First-principles data

With HSE12s, we obtain for the Nb-Cr compound Nb₅Cr [Cmmm, No. 65] (biaxially strained by -3.6% in the (010) plane) a calculated E_gap of 0.00 eV.
Calculations on ruthenium cobalt lead oxide (RuCoPbO₆) [P312, No. 149] (at 6 GPa) with HSEsol (remark: doubtful) yield a calculated E_gap of 1.08 eV.
With HSEsol, we obtain for the Ta-Ag-Al compound TaAgAl [Imma, No. 74] a calculated E_gap of 0.00 eV.
Calculations on the Nb-Co-Al compound NbCo₄Al [F4̄3m, No. 216] (under uniaxial strain of +1.5% in the [001] direction, other dimensions fixed) with HSE06 yield a calculated E_gap of 0.00 eV.
With HSE06, we obtain for Ba1 Mg1 O6 Se2 [R3̄, No. 148] a calculated E_gap of 5.79 eV.
With HSEsol, we obtain for titanium nitride (Ti₂N) [Pmmn, No. 59] a calculated E_gap of 0.00 eV.
With PBEsol+D3, we obtain for Ag1 Ga1 Se1 Te1 [Cc, No. 9] (at 3 GPa) (remark: doubtful: this method may have relaxed the cell to another structure than the given one) a calculated E_gap of 0.72 eV.
With HSE06, we obtain for Ag1 Br1 Cl3 Na3 [Pm3̄m, No. 221] a calculated E_gap of 3.34 eV.